DFT results

H2P2ZrO6 (space group P-3, no. 147), 2D slab, 2-layer slab | TASK | electron affinity χ 1.18 eV
SrInAlGe2 (space group P3m1, no. 156), (11-20) face, 6.5 Å slab | HSE12s | electron affinity χ 3.91 eV
SnHfSe3 (space group P21/m), sheet, 1 layer | optB88-vdW | electron affinity χ 4.91 eV
CuHg2InSe4 (space group Cm, no. 8), (010) face, 10.5 Å slab | MS0 | electron affinity χ 4.45 eV
RbZnP (space group P-6m2, no. 187), (11-20) face, 10.1 Å slab | GGA-PBEsol | electron affinity χ 2.35 eV
BaCaCdAs2 (space group Cmc21), (100) surface, 6.6 Å film | r2SCAN+rVV10 | electron affinity χ 3.15 eV
LiAlSe2 (space group Pna21), (010) surface, 12.4 Å film | optB88-vdW | electron affinity χ 3.10 eV
nickel metavanadate (space group Amm2, no. 38), (010) face, 5.3 Å slab | HSE | electron affinity χ 5.04 eV
ZnRhF6 (space group R-3), (10-10) surface, 5.8 Å film | HSE (remark: doubtful: this k-mesh is coarse for a metal) | electron affinity χ 7.59 eV
Sr3AsSb (space group Pmmn, no. 59), (100) face, 9.5 Å slab | r²SCAN | electron affinity χ 2.44 eV
antifluorite magnesium silicide, (311) face, 11.4 Å slab | r²SCAN | electron affinity χ 3.51 eV
BaAg2HfSe4 (space group I222, no. 23), (100) face, 10.0 Å slab | GGA-PBEsol | electron affinity χ 4.91 eV